formula  system  functional  remark  monolayer thickness (from the uncoated surface's top atom to the molecules', not counting H) [Å]
clean α-Al2O3(0001) surface  ordered monolayer of the thiol C6H5F9S (R-SH → RS* + H*, R = 1H,1H,2H,2H-perfluorohexyl, H* on a surface anion), areal density 3.41 nm⁻², 2-molecule supercell  rev-vdW-DF2  this kind of calculation missed its lab check  8.4
clean Co(0001) single-crystal surface  ordered monolayer of the phosphonic acid C8H19O3P (R-PO(OH)2 → RPO3* + H2, R = octyl), areal density 4.76 nm⁻², 1-molecule supercell  rev-vdW-DF2  this kind of calculation missed its lab check  10.9